Q: What does HSE06 give for a Eu atom occupying a Ca lattice site (Eu_{Ca}) in Li₄Ca₂MgSi₂N₆ [C2/m, No. 12]?
A: The (0/+) charge transition level above the VBM is 2.11 eV, the (0/+) charge transition level below the CBM is 2.48 eV, the (-/0) charge transition level above the VBM is 4.53 eV and the (-/0) charge transition level below the CBM is 0.06 eV.

Task: estimate the r2SCAN with HSE06 band edges result for interstitial O in PbTi3O7 [P21/m] (remark: further charges may be stable).
Answer: (2-/0) charge transition level above the VBM 1.40 eV and (2-/0) charge transition level below the CBM 1.92 eV

Task: estimate the r²SCAN result for a (001) slab of LaCuMgSe₃ [P2₁/m, No. 11] (terminated by Se over MgSe).
Answer: γ_surf 0.4 J/m2

Task: estimate the HSE06 result for a Ti self-interstitial (Tiᵢ) in ordered Zr₀.₅Ti₀.₅O₂ [P2/c, No. 13] (remark: further charges may be stable).
Answer: (0/+) charge transition level above the VBM 4.09 eV and (0/+) charge transition level below the CBM 0.65 eV

Task: estimate the r²SCAN result for a (102) slab of Ag₂GaBS₄ [I4̄, No. 82] (terminated by 2 S over Ag₂GaBS and, on the other side, terminated by S over Ag₂GaBS).
Answer: mean surface excess energy per unit area 0.42 J/m2, filled surface-state level above Ev 0.37 eV, offset of the empty surface band minimum below the bulk CBM 0.22 eV and azimuthally averaged mean surface stress (tensile > 0) 0.3 N/m

Q: What does HSE06 give for a Zn atom occupying a Ga lattice site (Zn_{Ga}) in wurtzite gallium(III) nitride [P6₃mc, No. 186] (remark: shallow levels aren't counted)?
A: The highest stable q is 0 e and the most negative stable charge state is -1 e.

Q: What does r2SCAN+rVV10 with HSE06 band edges give for As on In's site in CuPt-ordered In2AsP [R3m] (site 3a at 0 0 0, in the growth that favours it most) (remark: further charges may be stable)?
A: The defect formation energy E^f for a mid-gap Fermi level is 1.19 eV.

Q: What does r2SCAN with HSE06 band edges give for a N atom occupying an O lattice site (N_{O}) in Ba₂WO₃F₄ [Cc, No. 9] (site 4a at 0.37 0.06 0.79) (remark: further charges may be stable)?
A: The emission FWHM at 300 K for electron capture in charge state 0 is 0.72 eV.

Task: estimate the r2SCAN with HSE06 band edges result for a Co atom occupying a Hf lattice site (Co_{Hf}) in rutile hafnia (remark: further charges may be stable).
Answer: number of unpaired electrons (q = +2) 3, number of unpaired electrons (q = 0) 1, number of unpaired electrons (q = -1) 4, number of unpaired electrons (q = -2) 3 and number of unpaired electrons (q = -3) 2

Q: What does r2SCAN with HSE06 band edges give for a N atom occupying an O lattice site (N_{O}) in Ruddlesden-Popper SrLa₂Al₂O₇ [I4/mmm, No. 139] (site 4e at 0 0 0.3) (remark: further charges may be stable)?
A: The (0/3+) charge transition level above the VBM is 1.02 eV, the (0/3+) charge transition level below the CBM is 3.35 eV, the (-/0) charge transition level above the VBM is 1.89 eV and the (-/0) charge transition level below the CBM is 2.48 eV.

Task: estimate the r2SCAN+rVV10 result for a (100) slab of C₁₂H₁₀Dy₂O₁₆ [P1̄, No. 2] (terminated by H over H, HO (out of DyCHO₃), O (out of HO), H (out of HO), O, DyCO₂ (out of DyCHO₃), H and 2 C) (remark: 4f levels left out).
Answer: isotropic part of the surface stress tensor (positive for tension) 0.4 N/m

Q: What does r²SCAN give for CaCu₂P₂ [I4/mmm, No. 139]?
A: The atomic volume is 16 A^3/atom.

Q: What does r2SCAN+U+rVV10 give for Ge2VI6 [C2/m]?
A: The energy above hull (E_hull) is 5 meV atom⁻¹, the ρ_calc is 5.08 g/cm³ and the formation energy with SOC is -0.443 eV atom⁻¹.

Task: estimate the r2SCAN with HSE06 band edges result for a vacant Ge site (Va_{Ge}) in Y₃CuGeSe₇ [P6₃, No. 173] (remark: further charges may be stable).
Answer: zero-phonon energy for electron capture at a centre of charge +1 1.12 eV, relaxation energy for electron capture in charge state +1 0.43 eV, average phonon energy ⟨ħω⟩ for electron trapping at a defect of charge +1 16 meV, S (Huang–Rhys, lower bound) for e⁻ capture at q = +1 26.4, classical barrier for electron capture by multiphonon emission at a center of charge +1 0.28 eV and PL band maximum ħω_max for radiative capture of a CBM electron in charge state +1 0.70 eV

Q: What does r2SCAN+rVV10 with HSE06 band edges give for a F atom occupying a Te lattice site (F_{Te}) in Cu₂ZrTe₃ [C2/m, No. 12] (site 4i at 0.42 0 0.64)?
A: The (0/+) charge transition level above the VBM is 0.24 eV and the (0/+) charge transition level below the CBM is 0.06 eV.

Task: estimate the r²SCAN result for a (010) slab of Ti₅TaO₁₂ [C2/m, No. 12] (terminated by 3 O over Ti₅TaO₆).
Answer: work function 4.9 eV

Task: estimate the HSE06 result for a F–Sn defect pair (Fᵢ–Sn_{Si}) in alpha-quartz silicon dioxide (remark: Sn_Si–F_i can rearrange into a lower defect; F_i can rearrange into a lower defect).
Answer: pairing energy (energy released on pairing) for neutral defects 0.50 eV

Task: estimate the r2SCAN on a learned potential's paths result for Pd migration by the vacancy mechanism in Pd2B [Pnnm] (path: the easiest that leads in all three directions).
Answer: activation energy for migration in all three dimensions 1.12 eV

Task: estimate the r2SCAN+rVV10 result for Pb₂CdO₂I₂ [C2/m, No. 12].
Answer: energy above hull (E_hull) 0.0 meV atom⁻¹, crystal binding energy relative to isolated atoms 3.41 eV atom⁻¹, ρ_calc 7.59 g/cm³ and formation energy with SOC -1.022 eV atom⁻¹

Task: estimate the r2SCAN+rVV10 result for a (100) slab of antimony sulfide [C2/m, No. 12] (terminated by S over Sb and 2 S).
Answer: surface relaxation Δz of the outer S atoms (relative to the slab center, outward positive) -0.23 Å

Task: estimate the r2SCAN with HSE06 band edges result for a N atom occupying an As lattice site (N_{As}) in Ca₃Ge₂As₄ [P2₁/c, No. 14] (site 4e at 0.03 0.69 0.22).
Answer: zero-phonon line for hole capture in charge state -2 0.93 eV, Franck–Condon relaxation energy on hole trapping by the -2 charge state 0.36 eV, mean phonon energy ħω for hole capture at q = -2 27 meV, lower bound on the Huang–Rhys factor S for hole capture in charge state -2 13.4, classical activation energy for non-radiative capture of a hole by the defect with charge -2 0.23 eV and peak photon energy emitted if hole capture by the -2 charge state is radiative 0.58 eV

Task: estimate the r2SCAN+U result for a neutral Mo vacancy in Mo2O3 [R-3c] (Mo-rich).
Answer: formation enthalpy 2.9 eV

Task: estimate the r2SCAN with HSE06 band edges result for Ti vacancy in SrTiO3 [Imma] (in the growth that favours it most) (remark: further charges may be stable; By its imaginary polar vibration the perfect crystal would distort at 0 K, and these numbers are for the undistorted form).
Answer: defect formation energy ΔHD,q (q = +2, EF = EV) 3.38 eV, defect formation energy ΔHD,q (q = +1, EF = EV) 4.28 eV, defect formation energy ΔHD,q (q = 0, EF = EV) 5.37 eV, defect formation energy ΔHD,q (q = -1, EF = EV) 6.75 eV, defect formation energy ΔHD,q (q = -2, EF = EV) 8.35 eV and defect formation energy ΔHD,q (q = -4, EF = EV) 9.65 eV

Task: estimate the r²SCAN result for the Sr–Y antisite pair in SrYBS₄ [P2₁/m, No. 11] (charge: 0) (remark: Another defect let the crystal relax to a form that is 3 meV per atom lower, so the crystal is unstable at 0 K, and these numbers are for the undistorted form).
Answer: formation energy of a close antisite pair 1.17 eV